[r2SCAN] VCr₃B₂ (Fmm2), -0.8% uniaxial strain along [001] (remark: without LO-TO splitting): highest phonon wavenumber at q = 0 (without LO–TO splitting) = 685 cm-1
[WC] RbTcF₆ (Fm-3m), +3% biaxial strain in the (110) plane, other dimensions held (remark: doubtful: the average over energy may be far from the value at the Fermi level itself, and can even change the other way): density of states N(E) averaged over approximately EF ± 0.2 eV = 2.093 states/eV per atom
[PBEsol] TiIrRhCu (F-43m): lowest ω_opt(Γ) (< 0 if imaginary) = 152.9 cm-1
[r2SCAN] Cu2CdGeSe2Te2 (Fmm2): unit cell dimension a = 8.446 angstrom, lattice constant b = 8.491 angstrom, c lattice constant = 11.52 angstrom, ρ = 5.832 g/cc, ⟨dNN⟩ = 2.499 angstrom, mean separation ⟨d⟩ between selenium and its 4 closest neighbors = 2.503 angstrom